Q: What does ωB97X-D3(BJ) give for gaseous Pt(OH)(Me-amd)⁺ (doublet, cation of: (N,N'-dimethylacetamidinato)(hydroxo)platinum)?
A: The R_Pt–O is 1.877 angstrom, the shortest Pt–N bond length (central atom to ligand) is 1.955 angstrom, the longest Pt–N distance from the central atom to a ligand is 1.981 angstrom, the N–Pt–N angle is 64 degrees, the N-Pt-O bond angle (min.) is 127 degrees and the ∠(N–Pt–O)_max is 169 degrees.

Task: estimate the ωB97X-D3(BJ) result for an intermediate of the gas-phase silylation Pt(acac)2 + SiHCl3 → Pt(SiCl3)(acac) + Hacac (singlet, whose only reacting bonds are the old Pt-O and the new Pt-Si; Hacac: acetylacetone (enol), acac: acetylacetonate).
Answer: scissile Pt–O bond distance 1.99 angstrom, Mayer bond order (MBO) of the Pt–O bond cleaved during the reaction 0.94, scissile H–Si bond distance 2.55 angstrom, Mayer bond order (MBO) of the H–Si bond cleaved during the reaction 0.08, d(Pt–Si) for the bond formed by the reaction 2.27 angstrom and Mayer bond order for the platinum–silicon bond established in the course of the reaction 1.01